When S_P in Al2NP [R-3m] (1-in-7 replacement) is calculated with DFT-r2SCAN, the a is 3.181 Å, the cell length c is 16.24 Å, the mean dopant-site bond length (CN = 6) is 2.437 Å and the ΔV/V (per-atom volumes) is 0.501 %.
We ran DFT-HSE06 on neutral V_Ge (site 2 of 2) in ordered Ge1.5Si1.5N4 [C2] (calculated in a cell of 28 atoms) and found that its calculated largest eigenvalue gap in the neighborhood of the Fermi level is 2.101 eV, its calculated energy gap between occupied and unoccupied states is 1.268 eV, its total spin magnetic moment of the cell is 4 μ_B and its largest local magnetic moment (spin contribution) is 0.548 μ_B.
When a sheet of NbMoS4 [Cm] (layer count 2) is calculated with DFT-r2SCAN, the near-Fermi-level density of states (DOS, window half-width ≈ 0.2 eV) is 0.453 states/eV per atom.
When ordered Ge0.75Si0.25 [P-1] is calculated with DFT (LDA), the calculated largest eigenvalue gap in the neighborhood of the Fermi level is 0.302 eV and the calculated energy gap between occupied and unoccupied states is 0.302 eV.